Formula; Symmetry; Functional; Remark; Calculated band gap [eV]; observed
Ac1 Np3 O12 Tl2; C2/m; r²SCAN+U; -; 1.40; -
PbPa2NpO8; I-4m2; HSE06 hybrid DFT; -; 1.91; -
Au2 Zn1 Zr3; P4/mmm; r2SCAN meta-GGA; -; 0.00; -
Mg4RhPt2Au; R-3m; r2SCAN meta-GGA; -; 0.00; -
trirutile zinc tantalate; -; HSE06 hybrid DFT; -; 4.51; ZnTa2O6 (Pbcn): band gap 4.36 eV
aluminum fluoride (AlF3); P4/mbm; HSE06 hybrid DFT; -; 10.10; AlF3 (R-3c): band gap 11.0 eV (approximate value)
H6 Pm1 Rh1; R-3m; r2SCAN meta-GGA; 4f levels left out; 1.68; -
Ge1 Pd1 Si1 Y2; C2/m; HSE06 hybrid DFT; -; 0.00; -
C6H6AgLiN4; P21/c; HSE06 hybrid DFT; -; 4.54; -
Ac3FeGa2O9; P-3m1; HSE06 hybrid DFT; -; 3.46; -
C14H14CuN4O6; P-1; r²SCAN+rVV10; -; 1.29; -
silver fluoride (AgF); Cmcm; HSE06 hybrid DFT; -; 1.04; AgF (rocksalt, Fm-3m): band gap 2.8 eV (indirect)